Hf7C3 (R-3m, rhombohedral), substitutional Y on the Hf site (site 4 of 4), substituted fraction x = 1/28 by r²SCAN+SOC (remark: doubtful: it includes the strain energy of another functional's geometry) → substitution energy E_sub 1.04 eV
ordered InAs0.75Sb0.25 (Pmm2, orthorhombic), substitutional S on the As site (site 2 of 2), substituted fraction x = 1/12 by DFT-LDA (remark: doubtful: it includes the strain energy of another functional's geometry) → substitution energy E_sub -0.50 eV
CaYPd5Ge2 (P4/mmm, tetragonal), substitutional As on the Ge site, substituted fraction x = 1/8 by r²SCAN+SOC → substitution energy E_sub -0.31 eV
RhCo2Ag (P3m1), Ni substituting for Co (next to 9 Co and 3 Rh), 1 in 18 by MACE-MPA-0 (machine-learned potential) → substitution energy E_sub 0.14 eV